Computed values

crystal; symmetry; case; theory; mean atomic volume [Å³/atom]
GaInNSb; R3m, rhombohedral; -; DFT (LDA); 19.2
Li₃SeS₂; P4/mmm, tetragonal; P = 20 GPa; PET-OMat-S (machine-learned potential); 12.3